Simulation summary

1. hydrogenated amorphous silicon nitride (SiN:H) with 20% H (modelled as Si44N62H26), one NH3 molecule, at one cell's bottleneck, in a ring of 6 Si and 6 N atoms, centred 0.63 Å from the nearest atom of the undisturbed glass, closest contact H to N 1.76 Å: r²SCAN on r²SCAN+rVV10 geometries (remark: not checked against measurements; the glass is a bond-switching model; for the intact gas, which may also react with the glass) percolation barrier for permeation through the glass, measured from the free gas 1.88 eV, bottleneck energy of the easiest diffusion path through the glass, relative to the most stable site 2.45 eV
2. a shorted capacitor of tetragonal (P4mm) PbTiO3 (001) between SrO-ended SrMoO3(001) electrodes, 17 cation planes thick, ending in TiO2, cubic perovskite SrMoO3 strained to fit the film, abrupt single-domain model: r²SCAN+rVV10 (remark: this method missed its lab check; sensitive to the k-mesh; carriers spilled into the film in r2SCAN+rVV10, so barriers and fields reflect a pinned band edge, not the interface; includes any change in the interface's bonding) ferroelectric modulation of the electron barrier height (polarisation away from minus towards the electrode) 1.13 eV, thick-film-scaled ΔΦ_B for electrons (P away from electrode − P toward electrode) 1.60 eV, effective screening length of the electrodes 0.077 angstrom